Computed values

| compound | case | method | remark | frozen-geometry removal energy E_rem of neutral W [eV] |
|---|---|---|---|---|
| clean W(110) + 4.7 F/nm² | recoil ejection of W from the surface, kick along the outward normal to W, 10 W-W and 1 W-F bonds to the surface, 1.59 Å below the highest atom, 0.85 nm² cell at 0 K | r2SCAN+rVV10 on r2SCAN geometries | the same calculation in r2SCAN missed its lab check on differences between elements' cohesive energies; the free atom's calculated spin isn't the real one's | 9.89 |